Simulation summary

zinc oxide, (Na_Zn–N_O) defect complex, charge +2, spin 1, about C1 symmetry, nucleus: Na with 3 O at 2.13 to 2.21 Å and 1 N at 2.77 Å, part of the defect, 2.77 Å from the atom with the most spin by HSE06 hybrid DFT (remark: the isotropic part lacks core polarization) → ²³Na Fermi contact term 3.47 MHz, anisotropic ²³Na hyperfine constant b (A∥ = a + 2b) 1.29 MHz